We ran LAK ΔSCF on r2SCAN geometries on an O atom (neighbours Zn at 1.90 Å (which has 4 O), Zn at 1.93 Å (4 O), In at 2.04 Å (4 O); 2.77 Å from the defect) at an O vacancy holding two H (charge 0; as two H on metals; the missing O was bonded to 3 In; nearest metals In at 2.0 Å, In at 2.3 Å, In at 2.8 Å, Zn at 3.5 Å and Zn at 3.6 Å) in a-InZnO (In:Zn = 1:5) (remark: not checked against measurements; a learned potential made the glass) and found that its O 1s core-level binding energy shift relative to the O average in the defect-free film is -0.26 eV.

When an O atom (bonded to 3 Ti at 2.08 to 2.16 Å, 1 Al at 2.11 Å and 1 Hf at 2.15 Å; bonded to the added Al; 1.2 Å outside the electrode's outer plane that the polarization points towards) at Al on N's site (in the electrode's outer plane that the polarization points towards) in a stack of TiN(111)–orthorhombic Hf₀.₅Zr₀.₅O₂–TiN(111) sandwich structure with its oxygen content raised by 5.6 atoms/nm² is calculated with r2SCAN ΔSCF (remark: atoms' shifts narrowly missed their lab check; one small model of the interface; the oxide has a head-to-head domain wall; includes a wider rearrangement of the stack; atoms move off their sites), the defect-induced shift in the O 1s binding energy of the same atom is 0.48 eV.

When an O atom (of a hydroxyl; neighbours Ga at 1.90 Å (which has 4 O), In at 2.28 Å (6 O), In at 2.56 Å (7 O); H at 0.979 Å; 0.98 Å from the defect) at interstitial H (charge +1; as a hydroxyl; nearest metals Ga at 2.4 Å, In at 2.7 Å, Ga at 3.0 Å, Ga at 3.0 Å and In at 3.1 Å) in amorphous In-Ga oxide (In:Ga = 1:1) is calculated with HSE06 ΔSCF on r2SCAN geometries (remark: a learned potential made the glass; without the cell's charged background, about 0.2 eV higher per unit of positive charge), the O 1s core-level binding energy shift relative to the O average in the defect-free film is 1.37 eV.

We ran r2SCAN ΔSCF on an O atom (neighbours Ga at 1.84 Å (which has 4 O), Ga at 1.90 Å (5 O), Ga at 2.00 Å (5 O)) in a-InGaO (In:Ga = 1:5) (defect-free, quenched sample 2) (remark: not checked against measurements; a learned potential made the glass) and found that its O 1s core-level binding energy shift relative to the O average in the defect-free film is 0.01 eV.

We ran r2SCAN ΔSCF on HSE06 geometries on an O atom (bonded to 2 Al at 1.79 to 1.80 Å and 1 Ga at 1.90 Å; 1.3 Å into the amorphous Al2O3 from the interface) in a stack of a-Al₂O₃/a-In₃GaZn₂O₈ stack (remark: atoms' shifts narrowly missed their lab check; one small model of the interface; includes this model's interface dipole) and found that its E_B − ⟨E_B⟩ for O 1s (average taken inside the amorphous In₃GaZn₂O₈) is 1.35 eV.

When an O atom (neighbours Ga at 1.89 Å (which has 4 O), Zn at 2.17 Å (4 O), In at 2.18 Å (5 O), In at 2.32 Å (5 O); 2.42 Å from the defect) at an O vacancy (charge +2; the missing O was bonded to 2 In, 1 Ga and 1 Zn; nearest metals Zn at 1.9 Å, In at 2.3 Å, In at 2.5 Å, Ga at 2.5 Å and Ga at 3.6 Å) in amorphous In-Ga-Zn-O (In:Ga:Zn = 10:1:1) is calculated with LAK ΔSCF on r2SCAN geometries (remark: not checked against measurements; a learned potential made the glass; without the cell's charged background, about 0.2 eV higher per unit of positive charge), the O 1s core-level binding energy shift relative to the O average in the defect-free film is 0.70 eV.

We ran r2SCAN ΔSCF on HSE06 geometries on an O atom (bonded to 2 Si at 1.59 to 1.63 Å with an angle of 127°; 1.6 Å from the defect's centre; 2.8 Å into the amorphous SiO2 from the interface at the Si face (0001) of 4H-SiC) at a Si dangling bond (backed by three O) (charge +1; 4.3 Å into the amorphous SiO2 from the interface at the Si face (0001) of 4H-SiC) in a stack of SiO₂ on the polar planes of SiC (4H polytype) (remark: atoms' shifts narrowly missed their lab check; one small model of the interface) and found that its defect-induced shift in the O 1s binding energy of the same atom is 1.53 eV.

When an O atom (bonded to 1 Si at 1.65 Å and 2 Hf at 2.14 to 2.32 Å; 2.3 Å from the defect's centre; 1.2 Å into the amorphous HfO2 from the interface) at an O vacancy (charge +2; 2.7 Å into the amorphous HfO2 from the interface) in a stack of a-HfO₂/a-SiO₂ stack is calculated with PBEsol ΔSCF on HSE06 geometries (remark: atoms' shifts narrowly missed their lab check; one small model of the interface; includes a wider rearrangement of the stack), the defect-induced shift in the O 1s binding energy of the same atom is 1.08 eV, the O 1s core-level shift in the initial-state approximation, with respect to the same atom in the absence of the defect is 1.18 eV and the O 1s chemical shift due to final-state effects, relative to the same atom in the defect-free system is -0.10 eV.

When an O atom (neighbours In at 2.05 Å (which has 5 O), In at 2.09 Å (6 O), In at 2.29 Å (4 O); 2.26 Å from the defect) at an O vacancy holding one H (charge -1; as H on metal; the missing O was bonded to 3 In and 1 Zn; nearest metals Ga at 1.6 Å, In at 1.7 Å, In at 2.4 Å, Zn at 3.0 Å and In at 3.6 Å) in amorphous In-Ga-Zn oxide (In:Ga:Zn = 2:1:1) is calculated with LAK ΔSCF on r2SCAN geometries (remark: not checked against measurements; a learned potential made the glass; metals trap two of the electrons, and in HSE06 such forms are almost never as stable as charge +1; without the cell's charged background, about 0.2 eV higher per unit of positive charge), the O 1s core-level binding energy shift relative to the O average in the defect-free film is -1.01 eV.

When Sn on Mg's site in MgO (Fm-3m) (charge 0, atom: O with 5 Mg at 1.97 to 2.15 Å and 1 Sn at 2.31 Å, 2.3 Å from the defect) is calculated with HSE06 ΔSCF on r2SCAN geometries (remark: such values missed their lab check), the O 1s core-electron binding energy shift (ΔCEBE) relative to the pristine lattice is -0.56 eV.

When the mean line of the regular O atoms inside the amorphous HfO2 in a stack of HfO₂/SiO₂ bilayer on (110) silicon is calculated with HSE06 ΔSCF (remark: one small model of the interface; includes this model's interface dipole), the O 1s XPS chemical shift referenced to the mean line in the interior of the amorphous SiO₂ above the channel is -1.73 eV.

We ran r2SCAN ΔSCF on r2SCAN+rVV10 geometries on an O atom (bonded to H and C, and to Al of the surface; donating an H bond to O) of intact adsorbed acetylacetone (enol) on uncovered (111) face of aluminum (coverage 0.91 per nm²) (remark: not checked against measurements) and found that its core-level O 1s binding-energy shift (relative to O bonded to H and C in gaseous Hacac, after adding the adsorbate-free surface's work function) is -1.63 eV, its initial-state part of the O 1s shift (relative to O bonded to H and C in gaseous Hacac, after adding the adsorbate-free surface's work function) is 0.99 eV and its final-state (screening) part of the O 1s shift (relative to O bonded to H and C in gaseous Hacac, after adding the adsorbate-free surface's work function) is -2.62 eV.

We ran PBEsol ΔSCF on r2SCAN geometries on an O atom (bonded to 2 Hf at 2.01 to 2.10 Å and 1 Ta at 2.38 Å; 1.8 Å from the defect's centre; 2.2 Å into the amorphous HfO2 from the electrode's outer plane) at an O vacancy (3.8 Å into the amorphous HfO2 from the electrode's outer plane) in a stack of amorphous HfO₂ film with TaN(001) top and bottom electrodes and 4.8 × 10¹⁴ cm⁻² of extra oxygen (remark: atoms' shifts narrowly missed their lab check; one small model of the interface; the stack has a lower, rebuilt form; the shift's zero is unsure by a few tenths of an eV) and found that its O 1s binding energy shift with respect to the average in defect-free amorphous HfO₂ at 3–5.5 Å from the metal is -0.05 eV, its initial-state part of the O 1s XPS chemical shift, measured from the mean line position 3–5.5 Å away from the metal in amorphous HfO₂ with the defect absent is 0.30 eV and its total minus initial-state O 1s binding-energy shift, both referenced to the average 3–5.5 Å from the metal in amorphous HfO₂ without the defect is -0.35 eV.

We ran HSE06 ΔSCF on an O atom (bonded to 2 Si at 1.63 to 1.64 Å with an angle of 138°; 3.2 Å from the defect's centre; 0.1 Å into the Si from the interface) at a Si dangling bond (backed by three Si, a centre of the Pb family) (charge 0; spin moment 1 μB; 1.3 Å into the Si from the interface) in a stack of SiO₂ film on the Si(001) substrate in model 4 (remark: atoms' shifts narrowly missed their lab check; one small model of the interface; the mean of any spin-split line) and found that its defect-induced shift in the O 1s binding energy of the same atom is -0.09 eV.

We ran r2SCAN ΔSCF on an O atom (neighbours Ga at 1.85 Å (which has 4 O), In at 2.09 Å (5 O), In at 2.23 Å (5 O); 2.83 Å from the defect) at an O vacancy (charge +2; the missing O was bonded to 3 In and 1 Ga; nearest metals In at 2.2 Å, Ga at 2.2 Å, In at 2.4 Å, In at 2.9 Å and Zn at 3.5 Å) in amorphous InGaZnO4 (remark: not checked against measurements; a learned potential made the glass; without the cell's charged background, about 0.2 eV higher per unit of positive charge) and found that its O 1s core-level binding energy shift relative to the O average in the defect-free film is 0.37 eV.

We ran r2SCAN ΔSCF on HSE06 geometries on an O atom (bonded to 1 H at 1.00 Å, 1 Sn at 1.97 Å and 1 Zn at 2.03 Å; bonded to the added H and Sn; 0.6 Å into the amorphous InGaZnO4 from the interface) at Sn on Ga's site with added H (charge +2; 0.5 Å into the amorphous InGaZnO4 from the interface) in a stack of a-Al₂O₃/a-InGaZnO₄ stack (remark: atoms' shifts narrowly missed their lab check; one small model of the interface; includes a wider rearrangement of the stack; atoms move off their sites) and found that its ΔBE(O 1s) vs. the interior mean of defect-free amorphous InGaZnO₄ is 1.62 eV.